DFT results

| Crystal | Space group | Functional | Remark | Energy of mixing from MgCd2ZnTe4 and MgCd2ZnS4 in the P-42m structure [meV/atom] |
|---|---|---|---|---|
| ZnCd₂MgTeS₃ | Cm | DFT (LDA) | doubtful: it includes the strain energy of another functional's geometry | 35.70 |